Formula, Space group, System, Method, Remark, Result
wurtzite aluminium nitride, -, "Fe dopant on an Al site, net spin 5 μB at charge 0 and 4 μB at charge -1", HSE06, such values missed their lab check, "free-to-bound emission linewidth at 0 K (electron capture in charge state 0) 0.58 eV; spectral width of the emission at T = 0 K (h⁺ capture, initial q = -1) 0.59 eV"
m-zirconium(IV) oxide, -, "Bi dopant on a Zr site, net spin 0 μB at charge +1 and 1 μB at charge 0", HSE06, one charge is never the lowest (negative U); such values missed their lab check, free-to-bound emission linewidth at 0 K (electron capture in charge state +1) 0.64 eV
corundum (aluminum(III) oxide), -, "defect pair of a C dopant on an O site and an interstitial H atom, net spin 1 μB at charge +2 and 0 μB at charge +1, in a metastable form at charge +2", HSE06, one charge is never the lowest (negative U); such values missed their lab check, free-to-bound emission linewidth at 0 K (electron capture in charge state +2) 0.90 eV
monoclinic hafnium(IV) oxide, -, "defect pair of a Nb dopant on a Hf site and a Si dopant on a Hf site, net spin 0 μB at charge +1 and 1 μB at charge 0", HISS, such values missed their lab check, free-to-bound emission linewidth at 0 K (electron capture in charge state +1) 0.60 eV
carbon, "Fd-3m, cubic", "Co at a substitutional site, net spin 2 μB at charge -1 and 3 μB at charge -2", HISS, such values missed their lab check, "free-to-bound emission linewidth at 0 K (electron capture in charge state -1) 0.29 eV; spectral width of the emission at T = 0 K (h⁺ capture, initial q = -2) 0.27 eV"
4H-carborundum, -, "defect pair of a C antisite on the Si site and a Mg dopant on a Si site, on the quasi-cubic site of Si and the quasi-cubic site of Si, net spin 1 μB at charge -1 and 0 μB at charge -2", HISS, such values missed their lab check, "free-to-bound emission linewidth at 0 K (electron capture in charge state -1) 0.48 eV; spectral width of the emission at T = 0 K (h⁺ capture, initial q = -2) 0.45 eV"
ordered Hf0.5Zr0.5O2, "Pc, monoclinic", "Sb dopant on a Hf site, net spin 1 μB at charge -2 and 0 μB at charge -3, in a metastable form at charge -2", HSE06, one charge is never the lowest (negative U); the same atoms are lower as another defect; the host also self-traps holes; such values missed their lab check, "spectral width of the emission at T = 0 K (h⁺ capture, initial q = -3) 0.42 eV"
diamond cubic Si, Fd-3m, "Zn on Si's site next to Zn on Si's site, net spin 1 μB at charge -1 and 0 μB at charge -2", HISS, such values missed their lab check, "free-to-bound emission linewidth at 0 K (electron capture in charge state -1) 0.10 eV; spectral width of the emission at T = 0 K (h⁺ capture, initial q = -2) 0.07 eV"
beta-Ga2O3, C2/m, "N on O's site next to a vacancy of Ga, on the Ga site with 4 O neighbours at a mean 1.84 Å and the O site with 3 Ga neighbours at a mean 1.87 Å, net spin 1 μB at charge -1 and 0 μB at charge -2, in a metastable form at charge -1", DD-r²SCAN, one charge is never the lowest (negative U); the host also self-traps holes; such values missed their lab check, "spectral width of the emission at T = 0 K (h⁺ capture, initial q = -2) 0.53 eV"
A-lanthanum sesquioxide, -, "C dopant on an O site, net spin 0 μB at charge +4 and 1 μB at charge +3, in a metastable form at charge +4", HISS, one charge is never the lowest (negative U); such values missed their lab check, free-to-bound emission linewidth at 0 K (electron capture in charge state +4) 0.51 eV